First-principles data

ordered KTa0.5Nb0.5O3 (Pm, #6), substitutional hafnium on the niobium site, 1 out of 4 by HSEsol (remark: doubtful: the moment doesn't fit the electron count, so bands are partly filled on this k-mesh) => calculated widest gap near the Fermi level 3.085 eV, calculated gap between filled and empty levels 0.000 eV, net spin moment of the cell 0.500 μB, largest spin moment on one atom 0.071 μB [measured: undoped KTa0.5Nb0.5O3 (alloy): band gap 3.6 eV]
MnP-type PtSi, substitutional antimony on the silicon site, 25% Sb substitution by PBE => density of states within about 0.4 eV of the Fermi level 0.322 states/eV per atom